DFT results

Calculations on BeCu$_4$Sc (P$\bar{6}$m2) with r2SCAN yield a theoretical bandgap energy of 0.00 eV.